[HSE06 hybrid DFT] YTeBr [P4/nmm, #129]: calculated band-gap energy = 1.4 eV
[DFT-LDA] Mo5Nb3 [P-4m2, #115]: electronic density of states near the Fermi level (within about 0.2 eV) = 0.559 states/eV per atom